Relaxed structures from a DFT study of Ni on Fe's site at the 1/2⟨111⟩ edge dislocation in Fe (Im-3m)

They can include metastable forms and reference structures, such as a clean host or a free molecule. Learned potentials proposed many of the starting structures, and made any amorphous part.

The defect in the dipole's cell (Fe413Ni, net moment 946.4 μB), relaxed in RPBE with the first 234 atoms held:
414
Lattice="28.8571 0 0 0.4601 24.302 -2.3368 0 0 7.0104" pbc="T T T"
Fe 3.03 15.437 -1.166
Fe 10.342 15.411 -1.198
Fe 5.468 15.49 -1.177
Fe 7.91 15.481 -1.188
Fe 2.925 19.487 -1.174
Fe 5.448 19.534 -1.18
Fe 7.968 19.529 -1.183
Fe 10.491 19.472 -1.189
Fe 26.437 23.235 -1.18
Fe 13.246 23.34 -1.177
Fe 29.063 23.362 -1.181
Fe 2.821 23.474 -1.182
Fe 5.424 23.541 -1.181
Fe 8.023 23.536 -1.177
Fe 10.628 23.46 -1.176
Fe 2.915 5.142 -0.064
Fe 28.783 9.1 -0.054
Fe 2.311 9.251 -0.061
Fe 16.358 0.844 -0.014
Fe 18.963 0.768 -0.012
Fe 21.562 0.764 -0.009
Fe 24.165 0.832 -0.008
Fe 26.78 0.944 -0.008
Fe 13.74 0.964 -0.013
Fe 0.549 1.071 -0.01
Fe 11.109 1.099 -0.01
Fe 3.186 1.189 -0.013
Fe 5.828 1.248 -0.012
Fe 8.47 1.211 -0.008
Fe 16.495 4.833 -0.001
Fe 19.018 4.776 -0.006
Fe 21.538 4.771 -0.01
Fe 24.061 4.819 -0.016
Fe 13.961 4.927 0.011
Fe 26.592 4.905 -0.027
Fe 0.289 5.014 -0.045
Fe 11.392 5.044 0.03
Fe 5.758 5.228 -0.026
Fe 8.711 5.183 0.043
Fe 11.831 9.144 0.037
Fe 9.452 9.302 0.034
Fe 4.689 9.391 -0.038
Fe 7.072 9.419 0.002
Fe 2.25 13.361 -0.005
Fe 4.665 13.447 -0.009
Fe 9.506 13.398 -0.017
Fe 7.088 13.461 -0.014
Fe 2.163 17.444 0.007
Fe 4.634 17.507 -0.006
Fe 7.11 17.518 -0.016
Fe 9.582 17.476 -0.026
Fe 28.28 21.35 -0.007
Fe 12.287 21.405 -0.013
Fe 2.012 21.458 -0.012
Fe 4.582 21.529 -0.014
Fe 7.143 21.545 -0.011
Fe 9.708 21.5 -0.01
Fe 3.989 7.301 1.024
Fe 28.095 6.998 1.107
Fe 1.65 7.131 1.064
Fe 1.472 11.263 1.141
Fe 3.871 11.389 1.146
Fe 8.722 15.464 1.146
Fe 11.333 19.443 1.145
Fe 18.134 2.784 1.157
Fe 20.696 2.759 1.159
Fe 23.259 2.795 1.161
Fe 15.561 2.864 1.159
Fe 25.834 2.881 1.157
Fe 12.964 2.98 1.162
Fe 28.434 2.996 1.153
Fe 2.218 3.128 1.152
Fe 10.323 3.118 1.163
Fe 4.911 3.227 1.159
Fe 7.631 3.224 1.157
Fe 13.311 6.99 1.209
Fe 6.277 7.383 1.156
Fe 11.085 11.263 1.173
Fe 6.279 11.443 1.156
Fe 8.687 11.389 1.167
Fe 3.842 15.461 1.167
Fe 6.282 15.494 1.156
Fe 1.239 19.433 1.169
Fe 3.766 19.508 1.161
Fe 6.288 19.538 1.156
Fe 8.808 19.515 1.152
Fe 14.122 23.295 1.16
Fe 27.313 23.277 1.156
Fe 1.079 23.402 1.155
Fe 11.499 23.423 1.161
Fe 3.69 23.502 1.155
Fe 6.29 23.548 1.157
Fe 8.89 23.518 1.16
Fe 10.902 7.126 1.251
Fe 8.564 7.299 1.29
Fe 17.228 0.813 2.323
Fe 19.829 0.758 2.326
Fe 22.429 0.78 2.329
Fe 14.614 0.921 2.323
Fe 25.035 0.866 2.329
Fe 27.654 0.986 2.328
Fe 1.427 1.114 2.326
Fe 11.988 1.054 2.325
Fe 4.066 1.218 2.324
Fe 6.708 1.246 2.328
Fe 9.35 1.18 2.329
Fe 17.337 4.809 2.334
Fe 19.858 4.768 2.329
Fe 22.378 4.782 2.325
Fe 24.903 4.844 2.318
Fe 14.808 4.893 2.343
Fe 27.439 4.939 2.305
Fe 1.152 5.053 2.284
Fe 3.833 5.187 2.271
Fe 6.786 5.226 2.34
Fe 0.723 9.148 2.278
Fe 3.103 9.303 2.28
Fe 5.483 9.419 2.311
Fe 3.054 13.396 2.331
Fe 7.895 13.448 2.322
Fe 10.309 13.363 2.319
Fe 5.472 13.461 2.327
Fe 2.986 17.47 2.34
Fe 5.46 17.516 2.328
Fe 7.935 17.51 2.319
Fe 10.404 17.451 2.306
Fe 13.153 21.365 2.323
Fe 29.146 21.389 2.329
Fe 2.87 21.486 2.324
Fe 5.436 21.541 2.324
Fe 7.997 21.536 2.327
Fe 10.565 21.472 2.327
Fe 12.255 5.003 2.36
Fe 9.629 5.136 2.378
Fe 12.627 9.095 2.37
Fe 10.243 9.249 2.376
Fe 7.866 9.39 2.351
Fe 28.905 7.039 3.431
Fe 2.44 7.182 3.382
Fe 4.756 7.35 3.377
Fe 16.42 2.832 3.494
Fe 18.988 2.769 3.494
Fe 21.55 2.764 3.497
Fe 24.116 2.819 3.496
Fe 13.833 2.939 3.498
Fe 26.697 2.917 3.492
Fe 0.451 3.039 3.488
Fe 11.209 3.071 3.5
Fe 3.111 3.171 3.49
Fe 5.817 3.244 3.495
Fe 8.532 3.199 3.496
Fe 14.125 6.951 3.536
Fe 2.27 11.309 3.478
Fe 4.673 11.418 3.485
Fe 7.082 11.437 3.497
Fe 9.487 11.352 3.507
Fe 2.22 15.408 3.512
Fe 9.533 15.44 3.479
Fe 4.654 15.479 3.5
Fe 7.096 15.491 3.49
Fe 2.083 19.462 3.503
Fe 4.607 19.524 3.496
Fe 7.127 19.537 3.492
Fe 9.649 19.496 3.487
Fe 14.999 23.25 3.496
Fe 28.189 23.32 3.493
Fe 1.951 23.44 3.492
Fe 12.372 23.383 3.498
Fe 4.557 23.525 3.493
Fe 7.157 23.547 3.496
Fe 9.758 23.492 3.498
Fe 11.698 7.077 3.571
Fe 9.333 7.237 3.621
Fe 7.034 7.377 3.561
Fe 28.29 4.976 4.635
Fe 2.024 5.096 4.615
Fe 4.773 5.219 4.62
Fe 1.518 9.198 4.612
Fe 3.895 9.351 4.624
Fe 18.096 0.787 4.66
Fe 20.696 0.757 4.663
Fe 23.297 0.803 4.665
Fe 15.487 0.881 4.66
Fe 25.907 0.903 4.666
Fe 12.864 1.009 4.661
Fe 28.53 1.028 4.664
Fe 10.23 1.141 4.664
Fe 2.307 1.154 4.661
Fe 4.947 1.239 4.66
Fe 7.589 1.234 4.666
Fe 18.177 4.79 4.668
Fe 20.698 4.767 4.664
Fe 23.219 4.798 4.66
Fe 15.652 4.861 4.676
Fe 25.747 4.873 4.651
Fe 13.11 4.964 4.69
Fe 10.52 5.088 4.71
Fe 7.771 5.216 4.704
Fe 11.036 9.196 4.713
Fe 6.278 9.429 4.661
Fe 8.66 9.35 4.698
Fe 3.859 13.425 4.666
Fe 8.701 13.426 4.658
Fe 6.28 13.466 4.662
Fe 3.81 17.491 4.672
Fe 6.285 17.52 4.662
Fe 8.759 17.496 4.652
Fe 1.152 21.425 4.664
Fe 11.425 21.441 4.663
Fe 3.726 21.51 4.661
Fe 6.29 21.546 4.662
Fe 8.852 21.521 4.665
Fe 3.219 7.24 5.703
Fe 17.278 2.805 5.83
Fe 19.842 2.76 5.832
Fe 22.404 2.776 5.834
Fe 24.974 2.848 5.832
Fe 14.699 2.899 5.833
Fe 12.089 3.024 5.836
Fe 27.563 2.955 5.827
Fe 1.332 3.083 5.825
Fe 4.009 3.205 5.829
Fe 6.725 3.243 5.831
Fe 9.43 3.163 5.835
Fe 27.28 6.96 5.791
Fe 0.853 7.084 5.754
Fe 5.519 7.377 5.761
Fe 10.287 11.309 5.845
Fe 3.07 11.352 5.816
Fe 5.476 11.437 5.826
Fe 7.885 11.418 5.837
Fe 12.502 7.032 5.894
Fe 10.112 7.178 5.942
Fe 7.797 7.349 5.946
Fe 19.907 14.887 -1.205
Fe 17.528 15.003 -1.23
Fe 15.149 15.16 -1.231
Fe 0.608 15.337 -1.152
Fe 12.756 15.3 -1.214
Fe 18.279 19.124 -1.235
Fe 21.218 19.091 -1.161
Fe 15.594 19.261 -1.222
Fe 0.395 19.401 -1.163
Fe 13.024 19.378 -1.202
Fe 18.515 23.095 -1.181
Fe 21.159 23.06 -1.178
Fe 23.801 23.118 -1.177
Fe 15.877 23.206 -1.179
Fe 22.296 14.916 -1.132
Fe 24.676 15.054 -1.121
Fe 27.062 15.207 -1.133
Fe 24.07 19.167 -1.124
Fe 26.698 19.294 -1.143
Fe 19.186 16.958 -0.131
Fe 16.87 17.127 -0.129
Fe 14.48 17.273 -0.077
Fe 19.075 8.821 -0.002
Fe 21.518 8.809 -0.013
Fe 16.642 8.891 0.009
Fe 23.956 8.865 -0.024
Fe 14.226 9.004 0.022
Fe 26.379 8.968 -0.037
Fe 19.102 12.886 -0.017
Fe 21.516 12.852 -0.01
Fe 16.698 12.995 -0.028
Fe 23.919 12.953 0.009
Fe 14.303 13.138 -0.027
Fe 26.315 13.089 0.008
Fe 28.707 13.233 0.002
Fe 11.91 13.28 -0.022
Fe 28.564 17.347 0.031
Fe 12.042 17.389 -0.045
Fe 17.556 21.143 -0.015
Fe 20.26 21.069 -0.008
Fe 22.978 21.105 -0.009
Fe 25.655 21.224 -0.004
Fe 14.897 21.28 -0.017
Fe 21.477 16.942 0.058
Fe 23.775 17.069 0.125
Fe 26.139 17.224 0.069
Fe 23.176 6.813 1.149
Fe 25.644 6.89 1.133
Fe 27.936 11.118 1.145
Fe 18.31 14.957 1.114
Fe 15.937 15.11 1.104
Fe 13.554 15.256 1.118
Fe 11.148 15.378 1.134
Fe 19.218 19.09 1.12
Fe 16.465 19.218 1.108
Fe 13.875 19.341 1.128
Fe 18.226 6.807 1.169
Fe 20.7 6.782 1.16
Fe 15.76 6.882 1.184
Fe 20.705 10.833 1.159
Fe 18.283 10.877 1.163
Fe 23.126 10.879 1.156
Fe 15.873 10.979 1.166
Fe 25.538 10.983 1.152
Fe 13.476 11.116 1.171
Ni 20.707 14.866 1.16
Fe 23.104 14.959 1.205
Fe 25.478 15.109 1.213
Fe 27.863 15.253 1.198
Fe 1.414 15.374 1.18
Fe 22.215 19.088 1.198
Fe 24.964 19.212 1.208
Fe 27.554 19.331 1.187
Fe 19.397 23.073 1.156
Fe 22.041 23.07 1.16
Fe 16.756 23.164 1.156
Fe 24.68 23.153 1.159
Fe 17.641 17.069 2.191
Fe 15.28 17.229 2.246
Fe 19.888 8.808 2.332
Fe 22.331 8.823 2.32
Fe 17.45 8.86 2.342
Fe 24.765 8.896 2.309
Fe 27.183 9.009 2.294
Fe 19.896 12.852 2.329
Fe 22.31 12.888 2.336
Fe 17.493 12.95 2.309
Fe 24.714 12.997 2.346
Fe 15.098 13.088 2.309
Fe 27.111 13.139 2.343
Fe 12.708 13.234 2.313
Fe 0.649 13.279 2.336
Fe 19.937 16.942 2.264
Fe 12.858 17.354 2.283
Fe 18.455 21.109 2.325
Fe 21.173 21.068 2.324
Fe 23.877 21.137 2.331
Fe 15.778 21.234 2.32
Fe 26.535 21.268 2.333
Fe 15.029 8.963 2.354
Fe 24.546 17.126 2.444
Fe 26.94 17.267 2.392
Fe 0.523 17.382 2.359
Fe 22.228 16.959 2.45
Fe 16.738 15.054 3.439
Fe 14.354 15.209 3.449
Fe 17.361 19.17 3.441
Fe 19.05 6.793 3.503
Fe 21.526 6.786 3.493
Fe 24 6.834 3.481
Fe 16.58 6.852 3.515
Fe 26.463 6.923 3.463
Fe 19.085 10.845 3.504
Fe 21.512 10.842 3.492
Fe 16.673 10.938 3.503
Fe 23.932 10.907 3.491
Fe 26.338 11.026 3.486
Fe 14.274 11.069 3.506
Fe 11.881 11.214 3.51
Fe 28.734 11.167 3.48
Fe 19.118 14.914 3.451
Fe 21.507 14.888 3.525
Fe 23.886 15.004 3.549
Fe 26.267 15.159 3.547
Fe 11.953 15.34 3.466
Fe 28.662 15.296 3.528
Fe 20.218 19.092 3.479
Fe 14.73 19.302 3.459
Fe 25.834 19.254 3.538
Fe 12.177 19.412 3.478
Fe 28.404 19.367 3.517
Fe 17.636 23.126 3.493
Fe 20.278 23.061 3.493
Fe 22.921 23.089 3.496
Fe 25.559 23.193 3.495
Fe 23.152 19.121 3.552
Fe 18.417 17.003 4.526
Fe 25.573 8.93 4.642
Fe 27.984 9.053 4.625
Fe 15.898 13.04 4.645
Fe 13.506 13.186 4.648
Fe 16.079 17.179 4.564
Fe 13.671 17.315 4.61
Fe 11.224 17.422 4.636
Fe 18.262 8.836 4.677
Fe 20.703 8.804 4.665
Fe 23.144 8.84 4.653
Fe 15.834 8.925 4.687
Fe 13.425 9.048 4.701
Fe 18.299 12.917 4.651
Fe 20.706 12.859 4.665
Fe 23.113 12.918 4.678
Fe 25.515 13.042 4.683
Fe 27.908 13.186 4.678
Fe 1.449 13.322 4.671
Fe 11.11 13.323 4.654
Fe 20.707 16.93 4.666
Fe 27.749 17.309 4.715
Fe 1.343 17.415 4.688
Fe 19.356 21.085 4.664
Fe 22.077 21.083 4.662
Fe 16.664 21.187 4.657
Fe 24.769 21.179 4.67
Fe 14.023 21.324 4.658
Fe 27.41 21.31 4.669
Fe 22.998 17.004 4.802
Fe 25.338 17.176 4.762
Fe 17.402 6.827 5.847
Fe 19.875 6.784 5.837
Fe 22.351 6.796 5.827
Fe 24.823 6.86 5.813
Fe 19.897 10.841 5.837
Fe 22.324 10.847 5.826
Fe 17.478 10.904 5.838
Fe 24.737 10.942 5.826
Fe 15.073 11.023 5.841
Fe 27.138 11.071 5.821
Fe 0.675 11.215 5.815
Fe 12.679 11.165 5.846
Fe 14.941 6.915 5.865

The defect in the dipole's cell (Fe413Ni, net moment 946.8 μB), relaxed in RPBE with the first 234 atoms held:
414
Lattice="28.8571 0 0 0.4601 24.302 -2.3368 0 0 7.0104" pbc="T T T"
Fe 19.912 14.885 -1.191
Fe 22.296 14.915 -1.151
Fe 21.232 19.077 -1.162
Fe 18.516 23.093 -1.182
Fe 21.159 23.057 -1.178
Fe 23.8 23.116 -1.177
Fe 26.437 23.235 -1.18
Fe 29.063 23.362 -1.181
Fe 24.673 15.055 -1.128
Fe 27.058 15.206 -1.136
Fe 24.072 19.164 -1.126
Fe 26.697 19.292 -1.144
Fe 2.915 5.142 -0.064
Fe 28.783 9.1 -0.054
Fe 2.311 9.251 -0.061
Fe 19.186 16.955 -0.125
Fe 16.358 0.844 -0.014
Fe 18.963 0.768 -0.012
Fe 21.562 0.764 -0.009
Fe 24.165 0.832 -0.008
Fe 26.78 0.944 -0.008
Fe 0.549 1.071 -0.01
Fe 16.495 4.833 -0.001
Fe 19.018 4.776 -0.006
Fe 21.538 4.771 -0.01
Fe 24.061 4.819 -0.016
Fe 13.961 4.927 0.011
Fe 26.592 4.905 -0.027
Fe 0.289 5.014 -0.045
Fe 11.392 5.044 0.03
Fe 5.758 5.228 -0.026
Fe 8.711 5.183 0.043
Fe 19.075 8.824 -0.002
Fe 21.517 8.815 -0.012
Fe 16.642 8.893 0.009
Fe 23.954 8.869 -0.023
Fe 14.227 9.005 0.023
Fe 26.378 8.969 -0.037
Fe 19.1 12.886 -0.017
Fe 21.509 12.868 -0.005
Fe 23.915 12.954 0.004
Fe 26.311 13.09 0.006
Fe 20.262 21.062 -0.01
Fe 22.978 21.101 -0.009
Fe 25.655 21.223 -0.005
Fe 28.28 21.35 -0.007
Fe 21.465 16.928 0.061
Fe 23.765 17.067 0.117
Fe 26.132 17.222 0.066
Fe 3.989 7.301 1.024
Fe 23.175 6.814 1.149
Fe 25.643 6.891 1.134
Fe 28.095 6.998 1.107
Fe 1.65 7.131 1.064
Fe 27.935 11.119 1.145
Fe 19.218 19.089 1.117
Fe 18.134 2.784 1.157
Fe 20.696 2.759 1.159
Fe 23.259 2.795 1.161
Fe 15.561 2.864 1.159
Fe 25.834 2.881 1.157
Fe 12.964 2.98 1.162
Fe 28.434 2.996 1.153
Fe 2.218 3.128 1.152
Fe 10.323 3.118 1.163
Fe 4.911 3.227 1.159
Fe 7.631 3.224 1.157
Fe 18.226 6.809 1.169
Fe 20.7 6.785 1.16
Fe 15.76 6.883 1.184
Fe 13.311 6.99 1.209
Fe 6.277 7.383 1.156
Fe 20.705 10.839 1.16
Fe 18.283 10.878 1.164
Fe 23.126 10.881 1.155
Fe 25.536 10.984 1.151
Fe 20.707 14.876 1.16
Fe 23.089 14.955 1.196
Fe 25.466 15.108 1.209
Fe 27.858 15.252 1.196
Fe 22.215 19.087 1.201
Fe 24.962 19.21 1.206
Fe 27.552 19.33 1.186
Fe 19.397 23.07 1.155
Fe 22.04 23.067 1.16
Fe 24.68 23.152 1.159
Fe 27.313 23.277 1.156
Fe 10.902 7.126 1.251
Fe 8.564 7.299 1.29
Fe 17.228 0.813 2.323
Fe 19.829 0.758 2.326
Fe 22.429 0.78 2.329
Fe 14.614 0.921 2.323
Fe 25.035 0.866 2.329
Fe 27.654 0.986 2.328
Fe 1.427 1.114 2.326
Fe 17.337 4.809 2.334
Fe 19.858 4.768 2.329
Fe 22.378 4.782 2.325
Fe 24.903 4.844 2.318
Fe 14.808 4.893 2.343
Fe 27.439 4.939 2.305
Fe 1.152 5.053 2.284
Fe 3.833 5.187 2.271
Fe 6.786 5.226 2.34
Fe 19.888 8.814 2.332
Fe 22.33 8.826 2.321
Fe 17.452 8.864 2.342
Fe 24.764 8.898 2.31
Fe 27.182 9.01 2.294
Fe 0.723 9.148 2.278
Fe 3.103 9.303 2.28
Fe 19.902 12.868 2.324
Fe 22.312 12.887 2.336
Fe 24.714 12.997 2.343
Fe 27.108 13.139 2.342
Fe 19.949 16.928 2.261
Fe 18.454 21.105 2.325
Fe 21.17 21.061 2.326
Fe 23.876 21.135 2.331
Fe 26.535 21.267 2.333
Fe 12.255 5.003 2.36
Fe 9.629 5.136 2.378
Fe 15.03 8.964 2.354
Fe 22.228 16.955 2.445
Fe 24.544 17.124 2.438
Fe 26.936 17.266 2.389
Fe 28.905 7.039 3.431
Fe 2.44 7.182 3.382
Fe 4.756 7.35 3.377
Fe 16.42 2.832 3.494
Fe 18.988 2.769 3.494
Fe 21.55 2.764 3.497
Fe 24.116 2.819 3.496
Fe 13.833 2.939 3.498
Fe 26.697 2.917 3.492
Fe 0.451 3.039 3.488
Fe 11.209 3.071 3.5
Fe 3.111 3.171 3.49
Fe 5.817 3.244 3.495
Fe 8.532 3.199 3.496
Fe 19.05 6.795 3.502
Fe 21.525 6.789 3.493
Fe 23.999 6.835 3.481
Fe 16.581 6.854 3.515
Fe 26.463 6.924 3.462
Fe 14.125 6.951 3.536
Fe 21.512 10.844 3.494
Fe 16.676 10.941 3.502
Fe 19.089 10.857 3.499
Fe 23.931 10.91 3.49
Fe 26.337 11.027 3.485
Fe 28.733 11.167 3.479
Fe 19.118 14.914 3.47
Fe 21.502 14.886 3.511
Fe 23.881 15.003 3.542
Fe 26.261 15.158 3.543
Fe 20.204 19.078 3.482
Fe 23.154 19.119 3.55
Fe 25.834 19.253 3.537
Fe 17.636 23.124 3.493
Fe 20.278 23.059 3.494
Fe 22.92 23.088 3.497
Fe 25.559 23.192 3.495
Fe 28.189 23.32 3.493
Fe 11.698 7.077 3.571
Fe 9.333 7.237 3.621
Fe 7.034 7.377 3.561
Fe 28.29 4.976 4.635
Fe 2.024 5.096 4.615
Fe 4.773 5.219 4.62
Fe 25.572 8.932 4.641
Fe 27.984 9.053 4.625
Fe 1.518 9.198 4.612
Fe 18.096 0.787 4.66
Fe 20.696 0.757 4.663
Fe 23.297 0.803 4.665
Fe 15.487 0.881 4.66
Fe 25.907 0.903 4.666
Fe 28.53 1.028 4.664
Fe 2.307 1.154 4.661
Fe 18.177 4.79 4.668
Fe 20.698 4.767 4.664
Fe 23.219 4.798 4.66
Fe 15.652 4.861 4.676
Fe 25.747 4.873 4.651
Fe 13.11 4.964 4.69
Fe 10.52 5.088 4.71
Fe 7.771 5.216 4.704
Fe 18.263 8.841 4.675
Fe 20.703 8.811 4.664
Fe 23.143 8.844 4.654
Fe 15.835 8.926 4.686
Fe 18.298 12.915 4.654
Fe 20.706 12.862 4.665
Fe 23.114 12.917 4.676
Fe 25.513 13.043 4.681
Fe 27.906 13.187 4.677
Fe 20.707 16.922 4.667
Fe 19.356 21.081 4.664
Fe 22.076 21.078 4.663
Fe 24.768 21.178 4.669
Fe 27.41 21.31 4.669
Fe 22.994 17.005 4.798
Fe 25.335 17.175 4.757
Fe 3.219 7.24 5.703
Fe 17.278 2.805 5.83
Fe 19.842 2.76 5.832
Fe 22.404 2.776 5.834
Fe 24.974 2.848 5.832
Fe 14.699 2.899 5.833
Fe 12.089 3.024 5.836
Fe 27.563 2.955 5.827
Fe 1.332 3.083 5.825
Fe 4.009 3.205 5.829
Fe 6.725 3.243 5.831
Fe 9.43 3.163 5.835
Fe 17.403 6.829 5.847
Fe 19.875 6.787 5.836
Fe 22.351 6.799 5.826
Fe 24.822 6.861 5.813
Fe 27.28 6.96 5.791
Fe 0.853 7.084 5.754
Fe 5.519 7.377 5.761
Fe 19.897 10.843 5.834
Fe 17.479 10.907 5.838
Fe 22.32 10.858 5.83
Fe 24.734 10.944 5.826
Fe 27.137 11.072 5.82
Fe 0.674 11.216 5.814
Fe 14.941 6.915 5.864
Fe 12.502 7.032 5.894
Fe 10.112 7.178 5.942
Fe 7.797 7.349 5.946
Fe 17.534 15.002 -1.222
Fe 15.157 15.158 -1.225
Fe 0.604 15.336 -1.153
Fe 12.76 15.299 -1.21
Fe 3.025 15.435 -1.167
Fe 10.343 15.411 -1.196
Fe 5.463 15.487 -1.18
Fe 7.904 15.471 -1.186
Fe 18.279 19.121 -1.232
Fe 15.598 19.26 -1.218
Fe 0.392 19.4 -1.164
Fe 13.026 19.378 -1.198
Fe 2.919 19.489 -1.175
Fe 5.443 19.538 -1.183
Fe 7.963 19.544 -1.182
Fe 10.494 19.476 -1.187
Fe 15.878 23.206 -1.179
Fe 13.248 23.342 -1.177
Fe 2.819 23.475 -1.182
Fe 5.422 23.545 -1.18
Fe 8.022 23.545 -1.176
Fe 10.629 23.465 -1.176
Fe 16.874 17.126 -0.121
Fe 14.489 17.272 -0.07
Fe 13.741 0.965 -0.014
Fe 11.111 1.101 -0.011
Fe 3.185 1.191 -0.012
Fe 5.827 1.25 -0.011
Fe 8.47 1.214 -0.008
Fe 11.831 9.143 0.037
Fe 9.452 9.3 0.034
Fe 4.688 9.39 -0.038
Fe 7.072 9.417 0.003
Fe 16.699 12.995 -0.025
Fe 14.307 13.137 -0.025
Fe 28.704 13.233 0.001
Fe 11.913 13.277 -0.021
Fe 2.249 13.36 -0.005
Fe 4.662 13.443 -0.009
Fe 9.506 13.395 -0.019
Fe 7.084 13.451 -0.01
Fe 28.56 17.345 0.029
Fe 2.158 17.444 0.006
Fe 12.049 17.389 -0.039
Fe 4.631 17.507 -0.011
Fe 7.105 17.518 -0.026
Fe 9.587 17.477 -0.012
Fe 17.558 21.141 -0.014
Fe 14.9 21.28 -0.015
Fe 12.291 21.409 -0.012
Fe 2.01 21.459 -0.012
Fe 4.578 21.533 -0.014
Fe 9.709 21.506 -0.012
Fe 7.139 21.558 -0.006
Fe 1.471 11.263 1.141
Fe 3.87 11.387 1.146
Fe 18.325 14.954 1.123
Fe 15.951 15.107 1.109
Fe 13.562 15.254 1.122
Fe 11.15 15.378 1.136
Fe 8.722 15.461 1.145
Fe 16.469 19.216 1.112
Fe 13.879 19.341 1.133
Fe 11.334 19.445 1.148
Fe 15.875 10.98 1.167
Fe 13.478 11.115 1.171
Fe 11.086 11.259 1.173
Fe 6.278 11.439 1.158
Fe 8.687 11.383 1.168
Fe 1.41 15.373 1.178
Fe 3.839 15.46 1.165
Fe 6.281 15.495 1.154
Fe 1.236 19.433 1.168
Fe 3.763 19.509 1.158
Fe 6.288 19.54 1.154
Fe 8.809 19.521 1.153
Fe 16.758 23.163 1.156
Fe 14.124 23.296 1.16
Fe 1.078 23.403 1.155
Fe 11.502 23.429 1.16
Fe 3.688 23.504 1.155
Fe 8.89 23.525 1.161
Fe 6.288 23.554 1.159
Fe 17.653 17.067 2.2
Fe 11.989 1.056 2.324
Fe 4.065 1.22 2.325
Fe 6.707 1.249 2.329
Fe 9.351 1.183 2.328
Fe 5.482 9.418 2.311
Fe 17.498 12.952 2.314
Fe 15.104 13.088 2.311
Fe 12.713 13.231 2.314
Fe 0.646 13.278 2.335
Fe 3.052 13.395 2.33
Fe 7.895 13.445 2.324
Fe 10.313 13.352 2.315
Fe 5.47 13.458 2.327
Fe 15.291 17.226 2.251
Fe 12.864 17.353 2.291
Fe 2.98 17.47 2.335
Fe 5.454 17.517 2.323
Fe 7.931 17.512 2.303
Fe 10.408 17.452 2.316
Fe 15.78 21.234 2.321
Fe 13.157 21.369 2.324
Fe 29.145 21.389 2.329
Fe 2.867 21.487 2.324
Fe 5.433 21.546 2.324
Fe 7.997 21.542 2.33
Fe 10.571 21.485 2.323
Fe 12.627 9.094 2.369
Fe 10.244 9.247 2.376
Fe 7.866 9.388 2.352
Fe 0.52 17.381 2.357
Fe 16.743 15.054 3.446
Fe 17.361 19.168 3.444
Fe 14.276 11.068 3.507
Fe 11.883 11.211 3.51
Fe 2.27 11.308 3.478
Fe 9.488 11.347 3.507
Fe 4.672 11.416 3.486
Fe 7.082 11.434 3.498
Fe 14.362 15.206 3.453
Fe 11.96 15.338 3.47
Fe 28.658 15.295 3.526
Fe 2.217 15.406 3.51
Fe 9.538 15.43 3.477
Fe 4.652 15.478 3.498
Fe 7.095 15.49 3.489
Fe 14.737 19.302 3.462
Fe 12.183 19.415 3.482
Fe 28.401 19.366 3.516
Fe 2.078 19.462 3.501
Fe 4.606 19.525 3.493
Fe 7.126 19.541 3.491
Fe 9.655 19.511 3.485
Fe 15.001 23.251 3.496
Fe 1.95 23.441 3.491
Fe 12.375 23.387 3.497
Fe 4.556 23.528 3.493
Fe 9.76 23.5 3.497
Fe 7.156 23.551 3.496
Fe 18.422 17.004 4.531
Fe 3.895 9.35 4.625
Fe 15.901 13.04 4.648
Fe 16.088 17.177 4.571
Fe 13.686 17.313 4.615
Fe 11.239 17.425 4.641
Fe 12.866 1.01 4.661
Fe 10.231 1.144 4.664
Fe 4.945 1.241 4.662
Fe 7.589 1.237 4.666
Fe 13.426 9.047 4.701
Fe 11.036 9.194 4.713
Fe 8.66 9.348 4.699
Fe 6.277 9.428 4.662
Fe 13.51 13.185 4.65
Fe 1.447 13.321 4.67
Fe 11.111 13.323 4.654
Fe 3.857 13.423 4.665
Fe 8.701 13.423 4.658
Fe 6.28 13.465 4.661
Fe 27.745 17.307 4.713
Fe 1.336 17.414 4.686
Fe 3.796 17.491 4.669
Fe 6.271 17.524 4.658
Ni 8.758 17.5 4.65
Fe 16.666 21.186 4.659
Fe 14.025 21.325 4.66
Fe 1.15 21.426 4.663
Fe 11.426 21.443 4.663
Fe 3.724 21.512 4.659
Fe 6.289 21.549 4.662
Fe 8.853 21.53 4.664
Fe 15.075 11.023 5.842
Fe 12.68 11.163 5.846
Fe 10.287 11.306 5.846
Fe 3.069 11.35 5.817
Fe 5.474 11.433 5.827
Fe 7.884 11.413 5.838
